Compound, System, Functional, Remark, Result
T-phase (P42/nmc) Hf₀.₅Zr₀.₅O₂ (101) film with 6 layers of metal ions and vacuum on both sides, "indexed on a 3.6 × 3.6 × 5.2 Å cell, Hf and Zr in alternate planes, with 2 H2O taken up on each face, doped with 2 Y for Hf and 1 O vacancy per 45 Å² cell, dopants in the middle layers", r2SCAN+rVV10, not checked against measurements; sensitive to the arrangement of H, "layer-resolved mean bond-vector change on doping, cation layer 1 from the higher-E_vac face of the pristine film 0.13 Å; layer-resolved mean bond-vector change on doping, cation layer 2 from the higher-E_vac face of the pristine film 0.27 Å; layer-resolved mean bond-vector change on doping, cation layer 3 from the higher-E_vac face of the pristine film 0.45 Å; layer-resolved mean bond-vector change on doping, cation layer 4 from the higher-E_vac face of the pristine film 0.44 Å; layer-resolved mean bond-vector change on doping, cation layer 5 from the higher-E_vac face of the pristine film 0.11 Å; layer-resolved mean bond-vector change on doping, cation layer 6 from the higher-E_vac face of the pristine film 0.08 Å"
a free-standing (101) film of 6 cation layers cut from tetragonal (P42/nmc) ZrO2, "indexed on a 3.6 × 3.6 × 5.2 Å cell, bare, doped with 2 Gd for Zr and 1 O vacancy per 45 Å² cell, dopants in the second cation layer", r2SCAN+rVV10, not checked against measurements, "average bond-vector change from doping in cation layer 1, counting from the doped side 0.53 Å; average bond-vector change from doping in cation layer 2, counting from the doped side 0.33 Å; average bond-vector change from doping in cation layer 3, counting from the doped side 0.12 Å; average bond-vector change from doping in cation layer 4, counting from the doped side 0.05 Å; average bond-vector change from doping in cation layer 5, counting from the doped side 0.02 Å; average bond-vector change from doping in cation layer 6, counting from the doped side 0.01 Å"
unsupported 6-cation-layer (100) slab cleaved from ferroelectric o-Hf₀.₅Zr₀.₅O₂ (Pca21), "polar axis c, Hf and Zr in alternate planes, 1×2 cell, bare, doped with 1 Ti for Hf per 51 Å² cell, dopants in the outermost cation layer at the face with the lower vacuum level before doping", r2SCAN+rVV10, not checked against measurements, "layer-resolved mean bond-vector change on doping, cation layer 1 from the higher-E_vac face of the pristine film 0.01 Å; layer-resolved mean bond-vector change on doping, cation layer 2 from the higher-E_vac face of the pristine film 0.01 Å; layer-resolved mean bond-vector change on doping, cation layer 3 from the higher-E_vac face of the pristine film 0.02 Å; layer-resolved mean bond-vector change on doping, cation layer 4 from the higher-E_vac face of the pristine film 0.09 Å; layer-resolved mean bond-vector change on doping, cation layer 5 from the higher-E_vac face of the pristine film 0.24 Å; layer-resolved mean bond-vector change on doping, cation layer 6 from the higher-E_vac face of the pristine film 0.52 Å"